DFT results

| Crystal | Case | Method | Remark | Result |
|---|---|---|---|---|
| w-GaN(0001) parallel-plate capacitor (CoAl(110) plates, shorted, V = 0) | 8 cation planes thick, CsCl-type CoAl strained to fit the film, abrupt single-domain model, at the interface that the polarization points toward | r2SCAN+rVV10 | not checked against measurements | out-of-plane separation Δz between the film's outermost cations and the electrode's terminating plane 2.37 Å; out-of-plane buckling of the electrode's atomic layer adjacent to the film 0.14 Å; electrode Bader charge (half nearest the interface) -0.66 e/nm²; average Bader charge of the film's outermost N atoms -1.58 e; Δz_max of the film's N beyond its outermost cations -0.68 Å |
| a shorted capacitor of polar (Pca21) ZrO2 (001) between O-ended IrO2(100) electrodes | 8 cation planes thick, rutile IrO2 strained to fit the film, single domain, polarization counted from cubic fluorite, polarity named as it started, at the interface that the polarization points toward | r2SCAN+rVV10 | not checked against measurements; the film didn't stay uniform, so its phase and any polarization are only the starting ones; an electrode reconstructed; an interface reacted; the film reconstructed here | out-of-plane separation Δz between the film's outermost cations and the electrode's terminating plane 1.69 Å; out-of-plane buckling of the electrode's atomic layer adjacent to the film 0.39 Å; electrode Bader charge (half nearest the interface) -1.32 e/nm²; average Bader charge of the film's outermost O atoms -1.14 e; Δz_max of the film's O beyond its outermost cations 1.15 Å |
| shorted parallel-plate capacitor made of (0001)-oriented WZ Zn0.67Mg0.33O and (111)-oriented, titanium-terminated TiN electrodes | 8 cation planes thick, ordered alloy with zigzag chains of the rarer cation, rock-salt TiN strained to fit the film, single domain, at the interface that the polarization points toward | r2SCAN+rVV10 | not checked against measurements; the electrode is strained by up to 6.1%; an interface reacted; the film reconstructed here | out-of-plane separation Δz between the film's outermost cations and the electrode's terminating plane 2.70 Å; out-of-plane buckling of the electrode's atomic layer adjacent to the film 0.04 Å; electrode Bader charge (half nearest the interface) 10.08 e/nm²; average Bader charge of the film's outermost O atoms -1.41 e; Δz_max of the film's O beyond its outermost cations 1.42 Å |
| (0001)-oriented wurtzite-type GaN between Zr(0001) electrodes at zero bias | 8 cation planes thick, hcp Zr strained to fit the film, single domain, at the interface that the polarization points away from | r2SCAN+rVV10 | not checked against measurements; an electrode reconstructed; an interface reacted | out-of-plane separation Δz between the film's outermost cations and the electrode's terminating plane 2.18 Å; out-of-plane buckling of the electrode's atomic layer adjacent to the film 0.00 Å; electrode Bader charge (half nearest the interface) 27.65 e/nm²; average Bader charge of the film's outermost N atoms -1.91 e; Δz_max of the film's N beyond its outermost cations 3.47 Å |
| shorted FeCAP made of (001)-oriented Pca21 HfO2 and (111)-oriented, tantalum-terminated TaN electrodes | 8 cation planes thick, rock-salt TaN strained to fit the film, abrupt single-domain model, polarization counted from cubic fluorite, at the interface that the polarization points away from | r2SCAN+rVV10 | not checked against measurements; an electrode reconstructed | out-of-plane separation Δz between the film's outermost cations and the electrode's terminating plane 2.87 Å; out-of-plane buckling of the electrode's atomic layer adjacent to the film 0.18 Å; electrode Bader charge (half nearest the interface) 4.52 e/nm²; average Bader charge of the film's outermost O atoms -1.34 e; Δz_max of the film's O beyond its outermost cations 1.61 Å |
| shorted parallel-plate capacitor made of (0001)-oriented WZ Al0.67Sc0.33N and (001)-oriented, rhodium-terminated RhAl electrodes | 8 cation planes thick, ordered alloy with zigzag chains of the rarer cation, CsCl-type RhAl strained to fit the film, abrupt single-domain model, at the interface that the polarization points toward | r2SCAN+rVV10 | not checked against measurements; the electrode is strained by up to 5.3% | out-of-plane separation Δz between the film's outermost cations and the electrode's terminating plane 2.03 Å; out-of-plane buckling of the electrode's atomic layer adjacent to the film 0.15 Å; electrode Bader charge (half nearest the interface) -4.78 e/nm²; average Bader charge of the film's outermost N atoms -2.14 e; Δz_max of the film's N beyond its outermost cations -0.36 Å |
| orthorhombic (Pca2_1) Hf0.5Zr0.5O2(111) ferroelectric capacitor with Ru(0001) electrodes at zero bias | 6 cation planes thick, ordered alloy, hcp Ru strained to fit the film, abrupt single-domain model, polarization counted from cubic fluorite, with Y in place of all the outermost cations and 1/2 O removed for each outermost cation at its top interface, polarized toward the top interface, at the interface that the polarization points toward | r2SCAN+rVV10 | not checked against measurements; the film reconstructed here | out-of-plane separation Δz between the film's outermost cations and the electrode's terminating plane 2.89 Å; out-of-plane buckling of the electrode's atomic layer adjacent to the film 0.09 Å; electrode Bader charge (half nearest the interface) -1.55 e/nm²; average Bader charge of the film's outermost O atoms -1.30 e; Δz_max of the film's O beyond its outermost cations 1.08 Å |
| shorted FeCAP made of (001)-oriented Pca21 ZrO2 and (111)-oriented, hafnium-terminated HfN electrodes | 8 cation planes thick, rock-salt HfN strained to fit the film, abrupt single-domain model, polarization counted from cubic fluorite, at the interface that the polarization points toward | r2SCAN+rVV10 | not checked against measurements; the film reconstructed here | out-of-plane separation Δz between the film's outermost cations and the electrode's terminating plane 2.72 Å; out-of-plane buckling of the electrode's atomic layer adjacent to the film 0.30 Å; electrode Bader charge (half nearest the interface) 5.15 e/nm²; average Bader charge of the film's outermost O atoms -1.40 e; Δz_max of the film's O beyond its outermost cations 1.44 Å |
| tetragonal BaTiO3(001) thin film (space group P4mm) with iron (001) top and bottom electrodes shorted together | 17 cation planes thick, ending in BaO, bcc Fe strained to fit the film, abrupt single-domain model, at the interface that the polarization points away from | r2SCAN+rVV10 | not checked against measurements | out-of-plane separation Δz between the film's outermost cations and the electrode's terminating plane 2.50 Å; out-of-plane buckling of the electrode's atomic layer adjacent to the film 0.54 Å; electrode Bader charge (half nearest the interface) 1.28 e/nm²; mean magnetic moment in the electrode's first plane 2.98 μB; average Bader charge of the film's outermost O atoms -1.33 e; Δz_max of the film's O beyond its outermost cations 0.30 Å |
| a shorted capacitor of wurtzite AlN (0001) between Si-ended CoSi2(001) electrodes | 8 cation planes thick, fluorite-type CoSi2 strained to fit the film, abrupt single-domain model, at the interface that the polarization points away from | r2SCAN+rVV10 | not checked against measurements; an electrode reconstructed | out-of-plane separation Δz between the film's outermost cations and the electrode's terminating plane 2.53 Å; out-of-plane buckling of the electrode's atomic layer adjacent to the film 0.61 Å; electrode Bader charge (half nearest the interface) 6.43 e/nm²; average Bader charge of the film's outermost N atoms -2.37 e; Δz_max of the film's N beyond its outermost cations 0.67 Å |
| tetragonal BaTiO3(001) thin film (space group P4mm) with chromium (001) top and bottom electrodes shorted together | 17 cation planes thick, ending in BaO, bcc Cr strained to fit the film, abrupt single-domain model, polarity named as it started, at the interface that the polarization points away from | r2SCAN+rVV10 | not checked against measurements; the film lost most of its polarization as it relaxed | out-of-plane separation Δz between the film's outermost cations and the electrode's terminating plane 2.53 Å; out-of-plane buckling of the electrode's atomic layer adjacent to the film 0.40 Å; electrode Bader charge (half nearest the interface) 2.09 e/nm²; average Bader charge of the film's outermost O atoms -1.25 e; Δz_max of the film's O beyond its outermost cations 0.57 Å |
| (0001)-oriented wurtzite AlN between shorted (111)-oriented rhodium electrodes | 8 cation planes thick, fcc Rh strained to fit the film, abrupt single-domain model, at the interface that the polarization points away from | r2SCAN+rVV10 | not checked against measurements | out-of-plane separation Δz between the film's outermost cations and the electrode's terminating plane 2.58 Å; out-of-plane buckling of the electrode's atomic layer adjacent to the film 0.10 Å; electrode Bader charge (half nearest the interface) 2.13 e/nm²; average Bader charge of the film's outermost N atoms -2.02 e; Δz_max of the film's N beyond its outermost cations 0.55 Å |
| shorted FeCAP made of (001)-oriented Pca21 Hf0.5Zr0.5O2 and (111)-oriented, titanium-terminated TiN electrodes | 8 cation planes thick, ordered alloy, at -2% biaxial strain, rock-salt TiN strained to fit the film, abrupt single-domain model, polarization counted from cubic fluorite, at the interface that the polarization points away from | r2SCAN+rVV10 | not checked against measurements | out-of-plane separation Δz between the film's outermost cations and the electrode's terminating plane 2.78 Å; out-of-plane buckling of the electrode's atomic layer adjacent to the film 0.18 Å; electrode Bader charge (half nearest the interface) 6.04 e/nm²; average Bader charge of the film's outermost O atoms -1.41 e; Δz_max of the film's O beyond its outermost cations 1.68 Å |
| orthorhombic (Pca2_1) HfO2(001) ferroelectric capacitor with Pd(111) electrodes at zero bias | 8 cation planes thick, fcc Pd strained to fit the film, abrupt single-domain model, polarization counted from cubic fluorite, at the interface that the polarization points away from | r2SCAN+rVV10 | not checked against measurements; the electrode is strained by up to 5.3%; an electrode reconstructed | out-of-plane separation Δz between the film's outermost cations and the electrode's terminating plane 2.86 Å; out-of-plane buckling of the electrode's atomic layer adjacent to the film 0.06 Å; electrode Bader charge (half nearest the interface) 1.61 e/nm²; average Bader charge of the film's outermost O atoms -1.14 e; Δz_max of the film's O beyond its outermost cations 1.24 Å |
| tetragonal PbTiO3(001) thin film (space group P4mm) with palladium (001) top and bottom electrodes shorted together | 16 cation planes thick, ending in TiO2 below and PbO above, fcc Pd strained to fit the film, abrupt single-domain model, polarized away from the top interface, at the interface that the polarization points toward | r2SCAN+rVV10 | not checked against measurements | out-of-plane separation Δz between the film's outermost cations and the electrode's terminating plane 2.05 Å; out-of-plane buckling of the electrode's atomic layer adjacent to the film 0.00 Å; electrode Bader charge (half nearest the interface) -0.68 e/nm²; average Bader charge of the film's outermost O atoms -1.18 e; Δz_max of the film's O beyond its outermost cations -0.19 Å |
| a shorted capacitor of polar (Pca21) Hf0.5Zr0.5O2 (001) between W(110) electrodes | 8 cation planes thick, ordered alloy, bcc W strained to fit the film, abrupt single-domain model, polarization counted from cubic fluorite, with La in place of all the outermost cations and 1/2 O removed for each outermost cation at its top interface, polarized toward the top interface, at the interface that the polarization points away from | r2SCAN+rVV10 | not checked against measurements | out-of-plane separation Δz between the film's outermost cations and the electrode's terminating plane 2.79 Å; out-of-plane buckling of the electrode's atomic layer adjacent to the film 0.25 Å; electrode Bader charge (half nearest the interface) 3.22 e/nm²; average Bader charge of the film's outermost O atoms -1.26 e; Δz_max of the film's O beyond its outermost cations 1.47 Å |
| tetragonal BaTiO3(001) thin film (space group P4mm) with platinum (001) top and bottom electrodes shorted together | 17 cation planes thick, ending in TiO2, at -2% biaxial strain, fcc Pt strained to fit the film, abrupt single-domain model, at the interface that the polarization points away from | r2SCAN+rVV10 | not checked against measurements | out-of-plane separation Δz between the film's outermost cations and the electrode's terminating plane 2.20 Å; out-of-plane buckling of the electrode's atomic layer adjacent to the film 0.00 Å; electrode Bader charge (half nearest the interface) 0.58 e/nm²; average Bader charge of the film's outermost O atoms -1.14 e; Δz_max of the film's O beyond its outermost cations 0.08 Å |
| (0001)-oriented wurtzite Al0.67Sc0.33N between shorted (111)-oriented platinum electrodes | 8 cation planes thick, ordered alloy with zigzag chains of the rarer cation, fcc Pt strained to fit the film, single domain, with 1 N added for each outermost cation at its top interface, polarized away from the top interface, at the interface that the polarization points away from | r2SCAN+rVV10 | not checked against measurements; an interface reacted | out-of-plane separation Δz between the film's outermost cations and the electrode's terminating plane 4.27 Å; out-of-plane buckling of the electrode's atomic layer adjacent to the film 0.37 Å; electrode Bader charge (half nearest the interface) 1.63 e/nm²; average Bader charge of the film's outermost N atoms -0.94 e; Δz_max of the film's N beyond its outermost cations 2.49 Å |
| shorted parallel-plate capacitor made of (0001)-oriented WZ Al0.67Sc0.33N and (001)-oriented, cobalt-terminated CoAl electrodes | 8 cation planes thick, ordered alloy with zigzag chains of the rarer cation, CsCl-type CoAl strained to fit the film, abrupt single-domain model, at the interface that the polarization points toward | r2SCAN+rVV10 | not checked against measurements | out-of-plane separation Δz between the film's outermost cations and the electrode's terminating plane 1.71 Å; out-of-plane buckling of the electrode's atomic layer adjacent to the film 0.28 Å; electrode Bader charge (half nearest the interface) -3.96 e/nm²; average Bader charge of the film's outermost N atoms -2.16 e; Δz_max of the film's N beyond its outermost cations -0.34 Å |
| (0001)-oriented wurtzite-type AlN between Ru(0001) electrodes at zero bias | 8 cation planes thick, hcp Ru strained to fit the film, abrupt single-domain model, at the interface that the polarization points toward | r2SCAN+rVV10 | not checked against measurements | out-of-plane separation Δz between the film's outermost cations and the electrode's terminating plane 2.49 Å; out-of-plane buckling of the electrode's atomic layer adjacent to the film 0.04 Å; electrode Bader charge (half nearest the interface) -5.53 e/nm²; average Bader charge of the film's outermost N atoms -2.38 e; Δz_max of the film's N beyond its outermost cations -0.63 Å |
| TiN(001)/P4mm-BaTiO3(001)/TiN(001) capacitor under short-circuit boundary conditions | 17 cation planes thick, ending in BaO, rock-salt TiN strained to fit the film, abrupt single-domain model, at the interface that the polarization points toward | r2SCAN+rVV10 | not checked against measurements; the electrode is strained by up to 6.1% | out-of-plane separation Δz between the film's outermost cations and the electrode's terminating plane 2.91 Å; out-of-plane buckling of the electrode's atomic layer adjacent to the film 0.36 Å; electrode Bader charge (half nearest the interface) -0.94 e/nm²; average Bader charge of the film's outermost O atoms -1.26 e; Δz_max of the film's O beyond its outermost cations -0.04 Å |
| a shorted capacitor of tetragonal (P4mm) PbTiO3 (001) between Rh-ended RhAl(001) electrodes | 17 cation planes thick, ending in PbO, CsCl-type RhAl strained to fit the film, abrupt single-domain model, at the interface that the polarization points away from | r2SCAN+rVV10 | not checked against measurements; the electrode is strained by up to 7.8% | out-of-plane separation Δz between the film's outermost cations and the electrode's terminating plane 2.58 Å; out-of-plane buckling of the electrode's atomic layer adjacent to the film 0.19 Å; electrode Bader charge (half nearest the interface) 1.69 e/nm²; average Bader charge of the film's outermost O atoms -1.09 e; Δz_max of the film's O beyond its outermost cations 0.53 Å |
| shorted parallel-plate capacitor made of (0001)-oriented WZ Al0.67Sc0.33N and (111)-oriented, titanium-terminated TiN electrodes | 8 cation planes thick, ordered alloy with zigzag chains of the rarer cation, rock-salt TiN strained to fit the film, abrupt single-domain model, with 1/3 N removed for each outermost cation at its top interface, polarized away from the top interface, at the interface that the polarization points away from | r2SCAN+rVV10 | not checked against measurements; the electrode is strained by up to 5.6% | out-of-plane separation Δz between the film's outermost cations and the electrode's terminating plane 2.30 Å; out-of-plane buckling of the electrode's atomic layer adjacent to the film 0.03 Å; electrode Bader charge (half nearest the interface) 5.16 e/nm²; average Bader charge of the film's outermost N atoms -2.13 e; Δz_max of the film's N beyond its outermost cations 0.70 Å |
| a shorted capacitor of wurtzite Al0.75Y0.25N (0001) between Nb-ended NbN(111) electrodes | 8 cation planes thick, ordered alloy with zigzag chains of the rarer cation, rock-salt NbN strained to fit the film, abrupt single-domain model, at the interface that the polarization points toward | r2SCAN+rVV10 | not checked against measurements; the electrode is strained by up to 7.4%; an electrode reconstructed | out-of-plane separation Δz between the film's outermost cations and the electrode's terminating plane 2.54 Å; out-of-plane buckling of the electrode's atomic layer adjacent to the film 0.14 Å; electrode Bader charge (half nearest the interface) -1.15 e/nm²; average Bader charge of the film's outermost N atoms -2.28 e; Δz_max of the film's N beyond its outermost cations 0.03 Å |